compound  space group  case  theory  remark  surface energy σ [J/m²]
(010) Mo2Si6W surface  Fmmm  7.8 Å thick layer  rev-vdW-DF2  doubtful: it includes the strain energy of another functional's geometry  2.56
(110) Ca3Se4Sn surface  P4/mmm  14.7 Å thick layer  DFT (PBEsol)  -  0.40
(110) InPd8 surface  I4/mmm  5.9 Å thick layer  PET-OMAD-S (machine-learned potential)  -  1.77
(100) Ag3Au2 surface  Fdd2  9.7 Å thick layer  r2SCAN meta-GGA  doubtful: the cells may differ in a second way, such as a distortion that only some of them made, so their differences needn't come from the stated change  0.77
CoPdSb2  P-3m1  (10-10) surface, 6.8 Å film  PET-OMat-S (machine-learned potential)  -  0.75
(010) cotunnite-type Cl2Eu surface  -  4.4 Å thick layer  MACE-MPA-0 (machine-learned potential)  -  0.04
α-Ga2O3  R-3c  (0001) surface, 9.0 Å film  SevenNet-l3i5+D3(BJ) (machine-learned potential)  -  1.21
(110) CoGaMo surface  F-43m  11.8 Å thick layer  r2SCAN meta-GGA  -  2.72
(10-10) CsKNa2Te2 surface  P-3m1  13.9 Å thick layer  MS-PBEl  doubtful: it includes the strain energy of another functional's geometry  0.46
(110) O7Sc2Zr2 surface  C2/m  10.6 Å thick layer  r2SCAN meta-GGA  doubtful: the reference from which the result counts may be unsound  0.89
(110) CoGaLiTa surface  F-43m  8.3 Å thick layer  r2SCAN meta-GGA  -  2.19
(11-20) Ga3In2PSb4 surface  R3m  4.3 Å thick layer  PET-OMat-S (machine-learned potential)  -  0.28
(11-20) CrMo2N4V surface  P-6m2  6.9 Å thick layer  MACE-MPA-0 (machine-learned potential)  -  2.03
(001) epsilon-FeSi-type NiSi surface  -  6.7 Å thick layer  DFT (PBEsol)  -  1.13
(110) MoSbTi2 surface  P4/mmm  12.0 Å thick layer  HSE06 hybrid DFT  doubtful: it includes the strain energy of another functional's geometry  1.47
(110) Au3Ca2Sr surface  P4/mmm  7.7 Å thick layer  HISS  doubtful: it includes the strain energy of another functional's geometry  0.60
(100) Co7Cu surface  Imm2  6.1 Å thick layer  MACE-MPA-0 (machine-learned potential)  -  2.44
(11-20) BaInPtZn surface  R3m  9.0 Å thick layer  HSE06 hybrid DFT  doubtful: it includes the strain energy of another functional's geometry  0.69
(010) Lu2O7Zr2 surface  C2/m  9.2 Å thick layer  HSE06 hybrid DFT  -  1.28
(001) Ni4S surface  P-421c  7.5 Å thick layer  MS1  doubtful: it includes the strain energy of another functional's geometry  1.84
(110) Ag2InZr surface  P4mm  6.8 Å thick layer  MS-PBEl  doubtful: it includes the strain energy of another functional's geometry  1.08
(001) B1 AmP surface  -  11.2 Å thick layer  r2SCAN meta-GGA  -  0.82
(11-20) CoRuSi2Ta2 surface  R-3m  5.9 Å thick layer  HISS+SOC  doubtful: it includes the strain energy of another functional's geometry  2.25
Ir2PtNiAl4  P4mm  (110) surface, 10.4 Å film  BLYP  doubtful: it includes the strain energy of another functional's geometry  0.99